{"formula": "Mg3Ag4Al", "sg": "R-3m, No. 166", "case": "neutral Al_Ag center (next to 6 Ag, 1 Al and 7 Mg), 32-atom cell, μ_i = μ_i(pure element)", "xc": "DFT (PBEsol)", "defect formation energy [eV]": 0.8}
{"formula": "InB3N4", "sg": "P3m1, No. 156", "case": "neutral B_i center, 32-atom cell, μ_i = μ_i(pure element)", "xc": "DFT (PBEsol)", "defect formation energy [eV]": -0.2}